Calculated properties

When tetragonal FePa4O10 (I4/m, no. 87) is calculated with r2SCAN meta-GGA, the volume is 12.9 Å³ per atom.
We ran r2SCAN meta-GGA on orthorhombic LuTa3O9 (Pnma, no. 62) and found that its electron mass (along b) is 0.62 m_e, its electron mass (along c) is 2.4 m_e and its electron mass (along a) is 7.0 m_e.
When cubic RuRh3 (Pm-3m, no. 221) is calculated with r2SCAN meta-GGA, the interband ε2 (0.5 eV) is 183, the interband ε2 (0.75 eV) is 82, the interband ε2 (1 eV) is 61, the interband ε2 (1.25 eV) is 54, the interband ε2 (1.5 eV) is 55 and the interband ε2 (2 eV) is 36.
When triclinic Ti2Ta4W (P-1, no. 2) is calculated with r2SCAN meta-GGA, the calculated band gap is 0.00 eV.
When tetragonal ordered CaGa1.5Al2.5 (P-4m2, no. 115) is calculated with r2SCAN meta-GGA, the shear modulus is 27.6 GPa, the Young's modulus is 72.2 GPa, the Poisson ratio is 0.31, the density is 3.47 g/cm³, the hydrostatic bulk modulus is 61.6 GPa and the universal anisotropy index is 0.61.
When tetragonal ScNbGe (P4/nmm, no. 129) is calculated with r2SCAN meta-GGA, the formation energy is -0.72 eV per atom.
We ran r2SCAN meta-GGA on Ba2Au4SnGe3 (P-4m2) and found that its colour CIELAB (L*) is 74, its colour CIELAB (a*) is 1, its colour CIELAB (b*) is 0.00 and its colour CIELAB (C*) is 1.
When tetragonal LuCrO4 (I4_122, no. 98) is calculated with r²SCAN+U, the site moments (Cr) is 0.81 μB.
We ran r²SCAN + spin-orbit coupling on Na2Mg3F8 (C2/m) and found that its valence spin splitting is 0.00 meV, its valence spin splitting coefficient α is 0.00 eV Å, its conduction spin splitting is 0.00 meV and its conduction spin splitting coefficient α is 0.00 eV Å.
When tetragonal SrCaRuO4 (I4mm, no. 107) is calculated with r2SCAN meta-GGA, the mean spins with what they induce (Ru) is 1.99 μB.
We ran r2SCAN meta-GGA on Ba2B2O5 (P-1) and found that its electrons per atom (filled shells, Ba 5p) is 5.9, its band centre from the valence band top (filled shells, Ba 5p) is -10.46 eV, its electrons per atom (filled shells, B 2p) is 1.1, its band centre from the valence band top (filled shells, B 2p) is -4.08 eV, its electrons per atom (filled shells, O 2p) is 5.1 and its band centre from the valence band top (filled shells, O 2p) is -2.28 eV.
We ran r2SCAN meta-GGA on orthorhombic strontium metaborate (Pbcn, no. 60) and found that its electron density of states mass is 0.53 m_e, its effective density of conduction states at 300 K is 9.8e+18 per cm³, its distance to the next conduction band is 0.59 eV, its hole mass is 3.4 m_e, its hole density of states mass is 5.6 m_e and its effective density of valence states at 300 K is 3.3e+20 per cm³.